Relaxed structures from a DFT study of the reaction SiCl4* → SiCl3* + Cl* on Si-terminated PtSi(011) (axes b < a < c) precovered with 5.1 Cl per nm²

They can include metastable forms and reference structures, such as a clean host or a free molecule. Learned potentials proposed many of the starting structures, and made any amorphous part.

A slab (Cl8Pt48Si48), relaxed in rev-vdW-DF2 with the first 48 atoms held:
104
Lattice="13.2958 0 0 -5.9615 11.8844 0 0 0 27.5" pbc="T T F"
Si 6.135 1.099 6
Si 12.101 1.52 6
Si 1.321 4.07 6
Si 7.286 4.491 6
Si -3.494 7.041 6
Si 2.472 7.462 6
Si 4.988 10.012 6
Si -2.342 10.433 6
Pt 3.877 0.831 6.859
Pt 8.06 2.352 6.859
Pt -0.938 3.802 6.859
Pt 3.245 5.323 6.859
Pt 7.544 6.773 6.859
Pt -1.569 8.294 6.859
Pt 2.729 9.744 6.859
Pt 6.912 11.265 6.859
Pt 10.164 0.376 7.21
Pt 1.167 1.826 7.21
Pt 5.35 3.347 7.21
Pt 9.648 4.797 7.21
Pt 0.535 6.318 7.21
Pt 4.834 7.768 7.21
Pt -4.279 9.289 7.21
Pt 0.019 10.739 7.21
Si 7.906 0.108 8.069
Si 10.422 2.658 8.069
Si 3.091 3.079 8.069
Si 5.607 5.629 8.069
Si -1.723 6.051 8.069
Si 0.793 8.601 8.069
Si 6.758 9.022 8.069
Si -4.021 11.572 8.069
Si 4.608 0.151 9.099
Si 7.124 2.701 9.099
Si -0.206 3.122 9.099
Si 2.31 5.672 9.099
Si 8.275 6.093 9.099
Si -2.505 8.643 9.099
Si 3.461 9.065 9.099
Si 5.977 11.615 9.099
Pt 0.567 0.984 9.958
Pt 4.866 2.433 9.958
Pt 9.049 3.955 9.958
Pt 0.051 5.405 9.958
Pt 4.234 6.926 9.958
Pt 8.533 8.376 9.958
Pt -0.58 9.897 9.958
Pt 3.719 11.347 9.958
Pt -2.688 6.407 10.249
Pt 6.954 0.47 10.257
Pt 11.173 1.959 10.308
Pt 2.121 3.445 10.264
Pt 6.362 4.926 10.267
Pt 1.551 7.922 10.29
Pt 5.792 9.376 10.257
Pt -3.267 10.873 10.274
Si 2.85 1.305 11.078
Si 8.929 1.639 11.102
Si -1.965 4.275 11.123
Si 4.111 4.626 11.077
Si 6.52 7.235 11.076
Si -0.693 7.574 11.098
Si 1.732 10.216 11.135
Si 7.783 10.563 11.07
Si 4.379 10.541 12.227
Si -0.467 1.237 12.287
Si 5.51 1.631 12.264
Si 8.01 4.195 12.288
Si 0.696 4.636 12.284
Si 3.195 7.183 12.297
Si 9.179 7.579 12.292
Si -1.66 10.113 12.276
Pt 0.316 11.256 12.889
Pt 10.008 5.377 13.019
Pt 5.199 8.339 13.04
Pt 10.499 0.928 13.137
Pt 1.52 2.417 13.056
Pt 5.662 3.941 13.053
Pt 0.89 6.941 13.114
Pt -3.967 9.886 13.073
Pt 3.538 0.436 13.174
Pt 7.843 1.945 13.156
Pt -1.227 3.409 13.225
Pt 3 4.887 13.163
Pt 7.22 6.366 13.172
Pt -1.808 7.828 13.172
Pt 6.679 10.825 13.153
Pt 2.47 9.404 13.287
Si 1.277 0.179 14.111
Si 3.781 2.727 14.101
Si 9.802 3.126 14.105
Si 4.947 6.112 14.107
Si 7.443 8.662 14.108
Si 0.172 9.112 14.096
Si -1.004 5.686 14.159
Si 3.164 11.389 14.523
Cl 7.568 0.572 15.575
Cl 0.861 0.378 16.122
Cl 4.151 2.454 16.117
Cl 9.481 3.449 16.122
Cl 4.562 6.316 16.124
Cl 7.759 8.428 16.134
Cl -0.338 9.342 16.088
Cl 4.281 10.722 16.151
